crystal, case, method, remark, energy relative to the wurtzite phase [meV per formula unit]
zinc blende GaN with Mg on 16.7% of the cation sites and Si on 16.7% of the cation sites, "stress-free, one quasi-random Ga32Mg8Si8N48 cell", r2SCAN+rVV10, not checked against measurements, -1.7